Computed values

Compound, Symmetry, Case, Functional, Remark, Surface energy σ [J m-2]
RhSbTe, P213, (110) surface, r2SCAN, -, 1.11
SrCa3O4 (310) surface, No. 221, -, r2SCAN, -, 0.97
B2 nickel monoaluminide (110) surface, No. 221, non-spin-polarized, r2SCAN, -, 1.78
PrPS, Pnma, (001) surface, r2SCAN+rVV10, -, 0.70
Th2PbC (0001) surface, No. 194, -, r2SCAN, -, 1.23
LaY2Ge4, Immm, (110) surface, r2SCAN, -, 0.88
Cu5In (0001) surface, No. 189, -, r2SCAN, -, 1.26
RhIrIn2 (210) surface, No. 225, -, r2SCAN, -, 1.46
Li4BaPd2 (211) surface, No. 136, -, r2SCAN, -, 0.61
orthorhombic Ni3Sb (110) surface, -, non-spin-polarized, r2SCAN, -, 1.01
BeZnSi2P4 (110) surface, No. 82, -, r2SCAN, -, 1.08
CsDyZnTe3 (011) surface, No. 63, -, r2SCAN+rVV10, -, 0.41
Cs3MoF6, Fm-3m, (331) surface, r2SCAN+U, perhaps lowered by a distortion, 0.29
Na5GaGe2 (10-1) surface, No. 11, -, r2SCAN, -, 0.35
Fe4CoAl2, R-3m, (11-20) surface, r2SCAN, -, 2.22
Ta3C2O, C2/m, (20-1) surface, r2SCAN, -, 1.71
CdSiN2, I-42d, (112) surface, r2SCAN, may be polar, 2.28
Sc3GaO (100) surface, No. 221, -, r2SCAN, -, 1.23
Cd4TeSe3 (11-23) surface, No. 160, -, r2SCAN+rVV10, -, 0.53
Ni2RhS4 (110) surface, No. 74, -, r2SCAN+rVV10, -, 0.96
Hf2NiGa3 (10-11) surface, No. 166, -, r2SCAN, -, 1.67
brannerite-type magnesium metavanadate (111) surface, No. 12, -, r2SCAN, -, 0.74
LiSrCu, Pnma, (102) surface, r2SCAN, -, 0.55
GaAlO3, Pna21, (011) surface, r2SCAN, may be polar, 1.31